NaTlS3 [Cm], neutral Na-on-Tl antisite, 30-atom cell, from the pure elements; PET-OMat-S (machine-learned potential); formation enthalpy -1.12 eV
MnFe2Co2 [Fmmm]; GGA-PBEsol; frequency of the lowest Γ-point optical mode (negative values denote imaginary frequencies) -55.06 cm⁻¹
GaIn7As4Sb4 [Pm], substitutional Te on the As site (site 4 of 4), 1-in-8 replacement; OFR2 (remark: doubtful: it includes the strain energy of another functional's geometry); ΔE_sub 0.11 eV
Hg6Cd2Se3STe4 [Pm]; PET-OMat-S (machine-learned potential); ΔH_f -0.25 eV/atom
orthorhombic PbCsCl3 [Pnma], neutral Cl monovacancy (site 1 of 2), vs. pure elements, 40 atoms/cell; r²SCAN (remark: doubtful); formation enthalpy 3.57 eV
AlPtLi2 [F-43m], (110) slab, 12.7 Å thick film; HSE12s; density of states within about 0.2 eV of the Fermi energy 0.337 states/eV per atom
AgBa2O4 [I4/mmm]; HSE12s; computed bandgap 0.00 eV
PdRhBaSb2 [P4/nmm]; r²SCAN; lattice parameter a 4.752 Å; unit cell dimension c 10.53 Å; ρ 8.243 g cm⁻³; mean distance to the closest neighbouring atom 2.859 Å; shortest interatomic distance 2.669 Å
Pd2Ca3As4 [C2/m]; LDA (remark: doubtful); density of states within about 0.4 eV of the Fermi energy 0.349 states/eV per atom
TlU2Se6 [Immm], (100) slab, 3.9 Å thick film; GGA-PBEsol (remark: doubtful); net magnetic moment μ 0.43 μB/atom
CrCsSe2 [R-3m], (11-20) slab, 3.9 Å thick film; r²SCAN; net magnetic moment μ 0.75 μB/atom
In2CaSr2As4 [C2/m], (110) slab, 8.1 Å thick film; GGA-PBEsol; conduction band minimum below the vacuum level 4.14 eV
Ni3ScB2 [Imma], neutral Ni on the Sc site, supercell size: 36 atoms; GGA-PBEsol; density of states within about 0.4 eV of the Fermi energy 0.491 states/eV per atom
Ti3Nb2C2N3 [I4/mmm], P substituting for N (next to 2 Nb and 4 Ti), 1 in 15; SevenNet-l3i5 (machine-learned potential); ΔE_sub 1.77 eV
ZrSrSe3 [Pnma], (010) slab, 5.9 Å thick film; GGA-PBEsol; surface energy per unit area 0.78 J m-2
Sn4S3SeTe4 [Cm], neutral Se monovacancy, vs. pure elements, 48 atoms/cell; HSE (remark: doubtful: it includes the strain energy of another functional's geometry); formation enthalpy 0.82 eV
BaLa2Co [P-3m1], (11-20) surface, 6.1 Å film; GGA-PBEsol (remark: doubtful: this method may have relaxed the cell to another structure than the given one); density of states within about 0.2 eV of the Fermi energy 1.344 states/eV per atom
CaZn2Sb2 [Amm2], Sn substituting for Sb (8-fold site), 1 in 12; GGA-PBEsol; ΔE_sub 0.52 eV
PbAgSm [P63mc], (10-10) slab, 8.5 Å thick film; GGA-PBEsol; mean distance to the closest neighbouring atom 2.994 Å; slab thickness between the outermost nuclei 7.219 Å; shortest interatomic distance 2.855 Å
Pt2MoSi3 [Pmc21], substitutional In on the Si site (next to 1 Mo, 5 Pt and 2 Si), 1-in-12 replacement; r²SCAN; lattice parameter a 3.501 Å; b lattice parameter 9.316 Å; unit cell dimension c 5.538 Å; average distance from the dopant site to its 8 nearest neighbors 2.727 Å; lattice volume change on a per-atom basis 2.292 %
VBaS3, thin (110)-oriented layer, ~11 Å thick, outermost S replaced by Se; SOGGA; WF 3.49 eV
YAl2In3Te6 [C2/m]; LAK; density of states within about 0.4 eV of the Fermi energy 0.186 states/eV per atom
KInTe2 [I4/mcm], (100) surface, 8.6 Å film; r²SCAN; conduction band minimum below the vacuum level 3.77 eV
Fe2EuP2 [I4/mmm]; HSE; density of states within about 0.4 eV of the Fermi energy 0.342 states/eV per atom; spin polarization near E_F 23.34 %; maximum local spin moment 6.883 Bohr magnetons